Calculated properties

1. PtAl (space group P213), free-standing 0.84 nm thick (111) film, 12 atomic layers, unlike faces with the top one Pt-terminated and cut 0.87 Å above the next Al layer: DFT (r2SCAN) separation of atomic planes 1 and 2 from the top after relaxation 0.597 Å, separation of atomic planes 2 and 3 from the top after relaxation 0.826 Å, separation of atomic planes 3 and 4 from the top after relaxation 0.962 Å
2. CuAl2 (space group I4/mcm), Ir on Al's site: PBEsol on r²SCAN geometries (remark: not checked against measurements) Ir impurity formation energy, referenced to bulk Ir and bulk Al -0.19 eV
3. gaseous EtCOMe, name: 2-butanone: ωB97M-V//ωB97X-D3(BJ) vertical ionisation energy (VIE) 9.53 eV, AIE 9.38 eV
4. (Al, F) co-doped rutile TiO2 with 1 Al replacing Ti and 1 F replacing O in 8 formula units, lowest arrangement found, (110) film at 0% biaxial strain, space group Cm, the ideal rutile cell's axes a ≤ b: PBEsol on r²SCAN+rVV10 geometries (remark: not checked against measurements) a-axis Born effective charge averaged over the Al atoms 3.59 e, bb component of the Born effective charge tensor averaged over Al sites 3.59 e, mean Born effective charge Z*_cc of Al 3.85 e, a-axis Born effective charge averaged over the Ti atoms 5.77 e, bb component of the Born effective charge tensor averaged over Ti sites 5.77 e, mean Born effective charge Z*_cc of Ti 6.90 e
5. bare Ta(110) surface, ordered monolayer of the thiol C8H18S (R-SH → RS* + ½ H2, R = octyl), 3.72 molecules per nm², 2 per cell: rev-vdW-DF2 (remark: this kind of calculation missed its lab check; such changes were mostly too negative) coating-induced work function change -2.13 eV
6. the gas-phase silylation SiH(CH3)3 + Si2H6 → CH3SiH(CH3)SiH3 + SiH3CH3: PW6B95-D3(BJ)//ωB97X-D3(BJ) (remark: not checked against measurements) ΔH_r(T = 298 K) 6.0 kJ mol⁻¹
7. monoclinic HfO2 (space group P21/c), Zr on Hf's site, charge -1, spin 1/2, about C1 symmetry, nucleus: Hf with 7 O at 2.06 to 2.25 Å, 3.41 Å from the atom with the most spin: r²SCAN on HSE06 geometries (remark: hardly checked against measurements for such a metal; the orbital term is left out, and may be large; the isotropic part lacks core polarization) isotropic hyperfine coupling constant of ¹⁷⁷Hf 8.45 MHz, ¹⁷⁷Hf anisotropic hyperfine parameter b (A∥ = a + 2b) -0.73 MHz
8. pseudomorphic Co overlayer on Ta(110): RPBE (remark: the same calculation in r2SCAN+rVV10 missed its lab check on wetting) incremental formation energy per atom of layer 1 vs. unstrained bulk metal (negative values indicate wetting) -0.05 eV, formation energy per atom of monolayer 2 relative to the unstrained bulk metal 0.48 eV, formation energy per atom of monolayer 3 relative to the unstrained bulk metal 0.41 eV, change in surface energy on adding the first monolayer, relative to the bulk metal -0.11 J/m2, energy released per atom on forming the first monolayer from free gas-phase atoms (positive if exothermic) 4.40 eV, energy per atom to bury the first monolayer beneath the top substrate layer 0.31 eV
9. α-Al2O3 (space group R-3c), N on O's site next to interstitial H, in its lowest form at each charge: hybrid DFT (HSE06) (remark: the pair may not be bound; not checked against measurements) lowest principal elastic dipole moment at charge -2 and E_F = E_v (positive sign: defect expands the lattice) -6.3 eV, intermediate principal value of the elastic dipole tensor (positive = expansive) for charge state -2, Fermi level at the VBM 24.7 eV, largest principal elastic dipole component, q = -2, Fermi level referenced to and set at the VBM (positive sign for lattice dilation) 28.5 eV
10. amorphous InGaZnO4 (cooled at 270 K/ps), In atom (bonded to 6 O; 2.92 Å from the defect) at interstitial H (charge +1; as a hydroxyl; nearest metals Zn at 2.6 Å, Zn at 2.6 Å, Zn at 2.7 Å, In at 2.9 Å and Ga at 3.1 Å): DFT (r2SCAN) (remark: such values missed their lab check, which had only other elements; a learned potential made the glass) indium-115 quadrupolar coupling C_Q 310 MHz, EFG asymmetry parameter η 0.42
11. AlCpCl2 adsorbed on Al/Co-terminated CoAl(110): optB88-vdW//rev-vdW-DF2 (remark: the same calculation in rev-vdW-DF2 missed its lab check on binding energies) G_ads (harmonic), 10 Pa, 200 °C -1.55 eV, G_ads (harmonic), 10 Pa, 300 °C -1.24 eV, G_ads (harmonic), 10 Pa, 400 °C -0.94 eV
12. Ge(111) with a single hydrogen atom chemisorbed on each first-layer germanium atom, etch step (*Ge)3GeH + H2O(g) → (*Ge)3Ge(OH) + H2(g) (H2O replacing H), 1.25 nm² cell: HSE06-D3(BJ)//r²SCAN+rVV10 (remark: its k-points omit Γ, so the gap may be too wide) E_LUMO of the reacted slab (E_vac = 0, any gas product removed) -3.12 eV
13. Σ25[001](710) STGB in BCC W: RPBE (remark: the same calculation in r2SCAN missed its lab check) grain-boundary energy, γ_GB 2.004 J/m2
14. interstitial Ru atom in a-SiOₓ (x = 1.5), Fermi level at mid-gap: DFT (r2SCAN) (remark: not checked against measurements; the glass is a bond-switching model) q of the most stable charge state 0.00 e
15. formation of singlet trigonal bipyramidal [SnCl3(OH)(H2O)] from singlet octahedral [SnCl3(OH)(H2O)2] in aqueous solution, balanced by liquid water: LC-ωPBE-D3(BJ)/SMD//B3LYP-D4 with no outer waters (remark: not checked against measurements) standard free energy change ΔG° at 25 °C 16.4 kJ mol⁻¹
16. elementary step *TaF → *Ta + *F on the Si-terminated (10-12) surface of TaSi2: rev-vdW-DF2 length of the breaking Ta-F bond in the transition state 2.84 Å, abs(ν_imag) at the TS, rigid slab 51 cm^-1, transition-state net Bader charge of the adsorbate -0.21 e, zero-point energy contribution to the forward activation barrier -0.01 eV
17. interstitial fluorine in amorphous indium zinc oxide (In:Zn = 1:2), charge -1, as a fluoride ion, with F bonded to Zn at 1.98 Å, Zn at 2.03 Å, In at 2.22 Å: DFT (r2SCAN) (remark: a learned potential made the glass) maximum harmonic wavenumber ν̃_max of the defect atoms, host held fixed 433 cm^-1, Bader charge on that F atom -0.79 e
18. reaction Ir(MeCp)(chd)* → Ir(cyclo[CH2CHCHCHCHCH])(MeCp)* + H* on Ir(211), chd: 1,3-cyclohexadiene: optB88-vdW//rev-vdW-DF2 (remark: the same calculation in rev-vdW-DF2 missed its lab check; DFT didn't follow the whole path) forward activation barrier from the adsorbed reactant 1.01 eV, transition-state energy referenced to the vapor-phase reactant -3.76 eV
19. chlorine interstitial defect in amorphous In-Ga-Zn oxide of metal composition In:Ga:Zn = 3:2:1, Fermi level at the conduction band minimum, against ½Cl2: hybrid DFT (HSE06) (remark: a learned potential made the glass; not checked against measurements) standard deviation of the formation energy over sites, charge state -1 0.45 eV
20. Al on Ti's site in a stack of monoclinic HfO2(001) between TiN(111) electrodes, in the electrode's outer plane at interface 1, at a site bonded to 1 Hf + 3 N + 1 O, 6.3×10¹³ per cm²: DFT (r2SCAN) (remark: one site in one model) nearest-neighbor distance of the Al atom, to N 1.99 Å, QTAIM atomic charge of Al 1.34 e
21. cubic CoSi2 (space group Fm-3m), Rh(i) defect: RPBE + defect scattering theory (remark: not checked against measurements) residual resistivity increase per at.% of defects, dilute limit 6.04 μΩ cm per at.%
22. CuAu-ordered GaAlAs2 (space group P-4m2), Rh on Ga's site, an ordered alloy: DD-RSH-CAM (remark: less sure for a partly filled d or f shell; a charge may not be stable) ε(2+/+) − E_v 0.11 eV, E_c − ε(2+/+) 1.93 eV, ε(-/2-) − E_v 1.85 eV, E_c − ε(-/2-) 0.18 eV
23. nitrogen–cadmium neutral-atom pair in isolation, lowest electronic state found, relative to the separate atoms: scalar-relativistic Hartree-Fock (remark: not checked against measurements) interatomic potential at 0.45 Å 946.9 eV, interatomic potential at 0.5 Å 702.7 eV, interatomic potential at 0.6 Å 388.9 eV, interatomic potential at 0.7 Å 222.7 eV, interatomic potential at 0.8 Å 134.1 eV, interatomic potential at 0.9 Å 84.25 eV
24. gas-phase dissociation ZrCpCl2 → ZrCl2 + Cp: PBE0-D3(BJ)//ωB97X-D3(BJ) (remark: not checked against measurements) bond dissociation energy at 0 K 4.71 eV